First-principles data

HSE06 gives Cl_O in cubic perovskite strontium titanium trioxide (remark: a further charge may be stable; this method missed its lab check) a maximum stable charge state of 1 e and a lowest thermodynamically stable charge state of 0.00 e.

HSE06 predicts that Gd_C in diamond (carbon) (remark: not checked against measurements) has a maximum stable charge state of 2 e and a lowest thermodynamically stable charge state of -1 e.

r2SCAN with HSE06 band edges predicts that Sn_Si in zircon-type hafnium(IV) silicate has a maximum stable charge state of 0.00 e and a lowest thermodynamically stable charge state of -2 e.

HSE06 predicts that Ag_i in 4H-carborundum (remark: a lower state may be missing; this method missed its lab check) has a maximum stable charge state of 2 e and a lowest thermodynamically stable charge state of 0.00 e.

r2SCAN with HSE06 band edges gives Rh_Zr in monoclinic zirconium(IV) oxide (space group P21/c, No. 14) (remark: a further charge may be stable; a charge may not be stable; the carriers may be the host's own) a maximum stable charge state of 4 e.

DD-RSH-CAM gives Ta_i in zinc blende gallium(III) antimonide (space group F-43m, No. 216) (remark: a lower state may be missing; this method missed its lab check) a maximum stable charge state of 2 e.

HSE06 predicts that interstitial W in beta-MoSi2 (space group P6222) (remark: a lower state may be missing; a charge may not be stable; a further charge may be stable; this method missed its lab check) has a maximum stable charge state of 2 e and a lowest thermodynamically stable charge state of 0.00 e.

HSE06 gives C_Te in rhombohedral diantimony tritelluride (space group R-3m, No. 166) (substitutional on Wyckoff letter c (multiplicity 6), antimony coordination number 3, mean neighbour distance 3.00 Å) (remark: a further charge may be stable; this method missed its lab check) a maximum stable charge state of 0.00 e and a lowest thermodynamically stable charge state of -2 e.

HSE06 predicts that As_i in Si2ON2 (disilicon dinitride oxide) (space group Cmc21, No. 36) (remark: a lower state may be missing; a further charge may be stable; this method missed its lab check) has a maximum stable charge state of 3 e and a lowest thermodynamically stable charge state of -3 e.

HSE06 predicts that F_i in ordered Ge0.25Si0.75 (space group P-4m2, No. 115) (ordered alloy) (remark: a lower state may be missing; this method missed its lab check) has a maximum stable charge state of 1 e and a lowest thermodynamically stable charge state of -1 e.

HSE06 gives Pt_B in h-boron nitride (space group P63/mmc, No. 194) a maximum stable charge state of 1 e and a lowest thermodynamically stable charge state of -3 e.

HSE06 gives interstitial Al in wurtzite CdS (space group P63mc) (remark: a further charge may be stable; a lower state may be missing; the guest may have taken a host atom's site; this method missed its lab check) a maximum stable charge state of 3 e.

r2SCAN with HSE06 band edges gives Co_i in alpha-gallium sesquioxide (space group R-3c, No. 167) (remark: a lower state may be missing; the carriers may be the host's own; a charge may not be stable; a further charge may be stable) a maximum stable charge state of 4 e.

DD-RSH-CAM gives W_Ge in alpha-germanium(II) telluride (space group R3m, No. 160) (remark: this method missed its lab check) a maximum stable charge state of 1 e and a lowest thermodynamically stable charge state of 0.00 e.

HSE06 predicts that S on O's site in B-Ta2O5 (space group C2/c) (on the 4e site with 2 Ta neighbours at a mean 1.91 Å) (remark: a further charge may be stable) has a maximum stable charge state of 6 e and a lowest thermodynamically stable charge state of -1 e.

r2SCAN+rVV10 with HSE06 band edges predicts that Ti_i in ordered In0.75Al0.25As (space group P-43m, No. 215) (ordered alloy) (remark: a lower state may be missing; a charge may not be stable; a further charge may be stable) has a maximum stable charge state of 4 e.

DD-RSH-CAM gives Br_O in body-centered tetragonal niobium(IV) oxide (space group I41/a, No. 88) (16f Wyckoff site, 3 Nb neighbours, mean distance 2.04 Å) (remark: a lower state may be missing; a further charge may be stable; this method missed its lab check) a maximum stable charge state of 1 e and a lowest thermodynamically stable charge state of 0.00 e.

DD-RSH-CAM gives Si on O's site in Pb2ZrTiO6 (space group R3m) (on the 9b site with 1 Ti + 1 Zr neighbours at a mean 2.05 Å) (remark: a further charge may be stable) a maximum stable charge state of 4 e and a lowest thermodynamically stable charge state of -2 e.

DD-RSH-CAM predicts that Au_Al in ordered In0.125Al0.875N (space group Cm, No. 8) (ordered alloy, Wyckoff position 4b, coordinated by 4 N at an average distance of 1.90 Å) (remark: a charge may not be stable) has a maximum stable charge state of 2 e.

r2SCAN+rVV10 with HSE06 band edges predicts that Te_Sb in B3 aluminium antimonide (remark: a charge may not be stable; a further charge may be stable; this method missed its lab check) has a maximum stable charge state of 1 e and a lowest thermodynamically stable charge state of -1 e.

r2SCAN+rVV10 with HSE06 band edges predicts that Cl_i in wurtzite cadmium(II) selenide (space group P63mc, No. 186) (remark: a lower state may be missing; a further charge may be stable; the guest may have taken a host atom's site) has a maximum stable charge state of 1 e.

DD-RSH-CAM predicts that Gd_Al in wurtzite aluminium nitride (space group P63mc, No. 186) has a maximum stable charge state of 1 e and a lowest thermodynamically stable charge state of 0.00 e.

HSE06 gives interstitial Ti in α-SnO (space group P4/nmm) (remark: a lower state may be missing; a charge may not be stable; a further charge may be stable; this method missed its lab check) a maximum stable charge state of 2 e.

r2SCAN with HSE06 band edges predicts that Cu_Ti in rutile titanium(IV) oxide (space group P42/mnm, No. 136) (remark: a further charge may be stable; this method missed its lab check) has a maximum stable charge state of 0.00 e and a lowest thermodynamically stable charge state of -3 e.